1. Sn diffusion along the coincidence interface of Ir(111) with Ti-terminated TiN(111), matched at 16:13 surface cells, rotated by 13.9°, TiN strained by 0.8% and 0.8%: RPBE (remark: the same calculation in r2SCAN missed its lab check; an idealized interface; metastable, as the host can rebuild around the defect) activation energy for migration of the Sn–vacancy pair on Ir sites along [-101] 2.41 eV, activation energy for migration of the Sn–vacancy pair on Ir sites along [1-21] 2.41 eV